Computed values

- amorphous InGaZnO4 of low density (4.75 g/cm³), H atom (of a hydroxyl; nearest O at 0.979 and 1.98 Å; its O has In at 2.12 Å (which has 5 O), In at 2.40 Å (5 O)) at interstitial H (charge +1; as a hydroxyl; nearest metals In at 2.6 Å, In at 2.6 Å, In at 3.0 Å, Ga at 3.0 Å and Zn at 3.3 Å): LAK on r2SCAN geometries (remark: such values missed their lab check, which had only other elements; a learned potential made the glass) ²H quadrupole coupling constant C_Q 0.255 MHz, quadrupolar asymmetry 0.05